DFT results

Compound & Space group & Method & Result \\
\hline
trigonal In₂NAs & #156 & r2SCAN & electronic DOS in a window of about ±0.4 eV centered on the Fermi energy 0.116 states/eV per atom \\
orthorhombic Zr₂Ta₂CoIrSi₄ & #21 & HSE06 & electronic DOS in a window of about ±0.4 eV centered on the Fermi energy 0.488 states/eV per atom; spin polarization P close to the Fermi level 14.02 %; largest on-site spin moment 1.837 Bohr magnetons \\